Computed values

[mBJ] beta-cristobalite SiO₂ in I-42d, tetragonal, pressure: 8 GPa: theoretical band gap Eg = 9.05 eV [lab value: SiO2 (phase not stated) at ambient pressure: band gap 9.0 eV (indirect)]
[PBEsol0] RbN3 in P4/mmm: theoretical band gap Eg = 5.67 eV